First-principles data

MS-B86bl run on Sc2C [R-3m] finished: E_f = -0.52 eV per atom
GGA-PBEsol run on ZnBe2 [Fd-3m, cubic] finished: electrical resistivity at 300 K = 11.2 μΩ cm
HSEsol run on Zr2HfSe3Te3 [P3m1, trigonal], P = 4.5 GPa finished: theoretical band gap = 0.00 eV
MACE-MPA-0 (machine-learned potential) run on V2TiO4 [Imma, orthorhombic] (remark: doubtful; without LO-TO splitting) finished: top zone-centre optical mode = 633 cm^-1
GGA-PBEsol run on In3AlSi2S2 [C2, monoclinic] finished: atomic volume = 25.3 Å3/atom
DD-r2SCANH run on β-TiAl2O5 [Cmcm, orthorhombic], +1.5% biaxial strain parallel to (100), zero out-of-plane strain finished: theoretical band gap = 5.91 eV
PBEsol+DMFT run on AlTi3N4 [Pm-3m, cubic] finished: largest persistent d-electron local moment in the paramagnet = 0.092 μB, max. d-shell μ_inst = 1.426 μB, m*/m_band = 1.224
revM11 run on ZnPtVLi [F-43m, cubic], lattice fixed to that of LiNbPtZn finished: theoretical band gap = 4.80 eV
PET-OMAD-S (machine-learned potential) run on KBC [P-6m2, hexagonal] finished: E_f = 0.18 eV per atom
rev-vdW-DF2 run on SnZnZr4 [I422, tetragonal] finished: density of states within about 0.2 eV of the Fermi energy = 1.106 states/eV per atom
RPA@r2SCAN run on RhCe2 [R-3m, rhombohedral] (remark: doubtful: it includes the strain energy of another functional's geometry) finished: E_f = -0.29 eV per atom
GGA-PBEsol run on Cu2ZnGeTe3S [Cm] finished: highest zone-center phonon frequency of the computed cell = 304.1 cm^-1, excess enthalpy over a mechanical mixture of I-42m Cu2ZnGeTe4 and I-42m Cu2ZnGeS4 = 23.26 meV per atom